At the r2SCAN level, a (100)-oriented surface of Zr₂Sr₂Sb₂OF₂ [I4/mmm] (8.6 Å thick film) shows an avg. NN distance rNN of 2.415 angstrom, a film thickness measured between the outermost atomic centers of 7.323 angstrom and a shortest interatomic distance of 2.084 angstrom.
According to r2SCAN, a (100)-oriented surface of InP [P4₂/mnm] (14.3 Å thick film) has a surface energy σ of 0.47 J/m2. Experiment gives InP (F-43m) a surface energy of 0.86 J/m² ((110) face, fracture surface energy).